Formula  Symmetry  Case  Method  Remark  Result
W4RhAl5  P4/m  -  r2SCAN+SOC  -  DOS within ~0.2 eV of E_F 0.569 states/eV per atom
Ru1 Ta3  P4/mmm, No. 123  -  LDA  -  DOS within ~0.2 eV of E_F 0.459 states/eV per atom; average Fermi velocity 5.417 10⁵ m/s
Mg3Rh2Cu  P4/mmm  -  HSE06  -  DOS within ~0.2 eV of E_F 0.263 states/eV per atom
Ta4W2Ti3  P-3m1  -  PBEsol  -  DOS within ~0.2 eV of E_F 1.434 states/eV per atom; isotropic shear modulus μ (Hill approximation) 59.64 GPa; Hill Young's modulus E_H 162.5 GPa; elastic stiffness c11 276.0 GPa; elastic stiffness c12 152.4 GPa; elastic stiffness c13 158.2 GPa
In1 Pd1 Sn1  Ima2, No. 46  -  HSE06  -  DOS within ~0.2 eV of E_F 0.297 states/eV per atom
La1 Pd4 Pt1  Cmmm, No. 65  -  PBEsol  -  DOS within ~0.2 eV of E_F 0.727 states/eV per atom; isotropic shear modulus μ (Hill approximation) 61.06 GPa; Hill Young's modulus E_H 162.6 GPa; isotropically averaged Drude plasma energy 4.429 eV; ρ_0λ averaged over transport directions 11.10 10⁻¹⁶ Ω m²; ν (Hill average) 0.331
Ba1 Cd1 Pt4  F-43m, No. 216  on the lattice of BaPt4In  HSE06  -  DOS within ~0.2 eV of E_F 0.473 states/eV per atom
Ni2 Pd1 Pt1 Si2  P4mm, No. 99  -0.8% uniaxial strain along [001]  r2SCAN  -  DOS within ~0.2 eV of E_F 0.142 states/eV per atom; isotropically averaged Drude plasma energy 3.678 eV; intraband plasma energy for polarisation parallel to the basal plane 3.838 eV; Drude plasma frequency for light polarized along c 3.334 eV; ρ_0λ averaged over transport directions 27.35 10⁻¹⁶ Ω m²; basal-plane ρλ 25.05 10⁻¹⁶ Ω m²
C1 N3 Ti4  I4/mmm, No. 139  on the lattice of Zr4CN3  r2SCAN  -  DOS within ~0.2 eV of E_F 0.403 states/eV per atom
In1 Rh2 Ru1  Fm-3m, No. 225  -  LDA  -  DOS within ~0.2 eV of E_F 1.730 states/eV per atom; average Fermi velocity 1.790 10⁵ m/s; electron spin polarization in an energy window around E_F -31.84 %; maximum local spin moment 1.271 μ_B
Ag1 B1  P-3m1, No. 164  -  LDA  -  DOS within ~0.2 eV of E_F 0.353 states/eV per atom; average Fermi velocity 8.138 10⁵ m/s
F6 Li1 Rb1 Zn1  P312, No. 149  on the lattice of RbLiHgF6  PBEsol  doubtful: two programs disagree under PBEsol  DOS within ~0.2 eV of E_F 1.564 states/eV per atom
Cu4 Pt1 Rh1  P4/mmm, No. 123  -  BEEF-vdW  -  DOS within ~0.2 eV of E_F 0.791 states/eV per atom
C1 Ca1 N1 Ni1  P4/nmm, No. 129  -  vdW-DF3-opt2  -  DOS within ~0.2 eV of E_F 0.329 states/eV per atom
Mg2Y3Zn  P-3m1  -  optB86b-vdW  -  DOS within ~0.2 eV of E_F 1.183 states/eV per atom
C1 Ge1 Si8  R3m, No. 160  -  rev-vdW-DF2  -  DOS within ~0.2 eV of E_F 0.058 states/eV per atom
Mo5 Ta3  P4mm, No. 99  -  r2SCAN  -  DOS within ~0.2 eV of E_F 0.510 states/eV per atom
Al2 Pt1  Pnnm, No. 58  on the lattice of PtSi2  r2SCAN  -  DOS within ~0.2 eV of E_F 0.363 states/eV per atom
Sr5Mg  P4/mmm  -  r2SCAN  -  DOS within ~0.2 eV of E_F 1.206 states/eV per atom; isotropically averaged Drude plasma energy 3.015 eV; intraband plasma energy for polarisation parallel to the basal plane 3.111 eV; ρ_0λ averaged over transport directions 19.51 10⁻¹⁶ Ω m²; basal-plane ρλ 19.39 10⁻¹⁶ Ω m²
Au2 Br3 Cl1  Pm, No. 6  -  BEEF-vdW  doubtful: it relaxed to a cell whose proportions differ from the given one's by over 8%  DOS within ~0.2 eV of E_F 0.848 states/eV per atom
Hf1 N2 Zr2  Immm, No. 71  -  WC  -  DOS within ~0.2 eV of E_F 0.474 states/eV per atom
Sr2Au  Pnnm  -  vdW-DF-C09  -  DOS within ~0.2 eV of E_F 0.526 states/eV per atom
C1 Ge2 Sn3  I-4m2, No. 119  -  revTPSS  -  DOS within ~0.2 eV of E_F 0.152 states/eV per atom
Ba1 Ga2 Ge1 Mn1  P4/mmm, No. 123  -1.2% biaxial strain in the (100) plane  AM05  -  DOS within ~0.2 eV of E_F 0.392 states/eV per atom; E_strain 4.331 meV per atom; average in-plane stress (σ_xx + σ_yy)/2 (tensile > 0) -2.929 GPa
Mn2IrGe  P4/mmm  -  HSE03  -  DOS within ~0.2 eV of E_F 0.414 states/eV per atom; electron spin polarization in an energy window around E_F -11.49 %; maximum local spin moment 4.089 μ_B
Nb1 Ru2  Fd-3m, No. 227  -  SG4  -  DOS within ~0.2 eV of E_F 1.199 states/eV per atom; isotropic shear modulus μ (Hill approximation) 113.1 GPa; Hill Young's modulus E_H 299.4 GPa; elastic stiffness c11 398.1 GPa; elastic stiffness c12 226.0 GPa; elastic stiffness c44 135.7 GPa
Li3 Zn1  P6₃/mmc, No. 194  -  PBEsol  -  DOS within ~0.2 eV of E_F 0.391 states/eV per atom
Al3 Rh1 Ti2  P3m1, No. 156  -  r2SCAN  -  DOS within ~0.2 eV of E_F 0.572 states/eV per atom
Cu1 Te4 Zn3  P-43m, No. 215  +1% biaxial strain in the (110) plane  r2SCAN+SOC  -  DOS within ~0.2 eV of E_F 0.484 states/eV per atom
Ga3AlP2Sb2  P3m1  on the lattice of Ga3AlAs2Sb2  LDA  -  DOS within ~0.2 eV of E_F 0.050 states/eV per atom
Al1 Co2 Ni1 Pt2  P4mm, No. 99  -  OFR2  -  DOS within ~0.2 eV of E_F 0.937 states/eV per atom; electron spin polarization in an energy window around E_F -44.50 %; maximum local spin moment 1.907 μ_B
Ga1 Ni1 Ti1  P-62m, No. 189  +0.5% biaxial strain in the (10-10) plane  r2SCAN  -  DOS within ~0.2 eV of E_F 0.587 states/eV per atom; E_strain 0.621 meV per atom; average in-plane stress (σ_xx + σ_yy)/2 (tensile > 0) 1.306 GPa